Computed values

SiSeS (space group P21/c)
functional: r2SCAN+D4
formation energy: -0.63 eV/atom

TlRhTe2 (space group P-3m1)
functional: r2SCAN+rVV10
formation energy: -0.40 eV/atom

Ag4HfTe4 (space group I-42m)
functional: DFT-r2SCAN
formation energy: -0.37 eV/atom

Ca3ZnSi2 (space group Pnma)
functional: DFT-r2SCAN
formation energy: -0.49 eV/atom

Pb3(BO3)2 (space group C2/m)
functional: r2SCAN+rVV10
formation energy: -1.92 eV/atom

monoclinic V6C5 (space group C2/m)
functional: DFT-r2SCAN
formation energy: -0.66 eV/atom

YSc3O6 (space group Ia-3)
functional: r2SCANh
formation energy: -3.87 eV/atom

Sc4NiPt2 (space group I4/mmm)
functional: DFT-r2SCAN
formation energy: -0.89 eV/atom

HfTaN (space group P3m1)
functional: DFT-r2SCAN
formation energy: -1.20 eV/atom

Cs2SiSe3 (space group C2/m)
functional: r2SCAN+rVV10
formation energy: -1.19 eV/atom

Li3MgZn (space group Cmcm)
functional: DFT-r2SCAN
formation energy: -0.07 eV/atom

BiSb3F20 (space group C2)
functional: r2SCAN+D4
formation energy: -2.31 eV/atom

SrCa2Zn2 (space group Cmmm)
functional: DFT-r2SCAN
formation energy: -0.19 eV/atom

Sc2Pd5Ag (space group Pbam)
functional: DFT-r2SCAN
formation energy: -0.82 eV/atom

ScInS3 (space group I41/amd)
functional: DFT-HSE06
formation energy: -1.39 eV/atom

zircon-type terbium(III) arsenate
functional: DFT-r2SCAN
formation energy: -2.64 eV/atom

AsSe2 (space group C2)
functional: r2SCAN+rVV10
formation energy: -0.10 eV/atom

BaAg2SiS4 (space group I222)
functional: r2SCAN+rVV10
formation energy: -1.07 eV/atom

Fe13Rh3 (space group P4/mmm)
functional: DFT-r2SCAN
formation energy: -0.12 eV/atom

Na2Sb4O7 (space group C2/c)
functional: r2SCANh
formation energy: -1.56 eV/atom

wurtzite beryllium telluride
functional: HSE06+D3
formation energy: -0.44 eV/atom

BaSI (space group Immm)
functional: r2SCAN+rVV10
formation energy: -1.87 eV/atom

Cu3InTe4 (space group P3m1)
functional: DFT-r2SCAN
formation energy: -0.13 eV/atom

BaSr2Ag4 (space group Immm)
functional: DFT-r2SCAN
formation energy: -0.28 eV/atom